First-principles data

* amorphous InGaZnO₄ generated with a cooling rate of 3 K/ps, O atom (bonded to 2 In and 2 Zn; 3.66 Å from the defect) at interstitial H (charge -1; as a hydroxyl; nearest metals Zn at 2.5 Å, Zn at 2.6 Å, Ga at 2.7 Å, Zn at 2.8 Å and Ga at 3.2 Å): r2SCAN meta-GGA (remark: not checked against measurements; a learned potential made the glass; metals trap two of the electrons, and in HSE06 such forms are almost never as stable as charge +1; includes a lasting rearrangement of the glass; without the cell's charged background, about 0.2 eV higher per unit of positive charge; with the core hole its sign may differ) initial-state chemical shift of the O 1s binding energy from its mean in the defect-free film -0.59 eV, O 1s binding energy shift without final-state effects, relative to the same atom in the absence of the defect -0.11 eV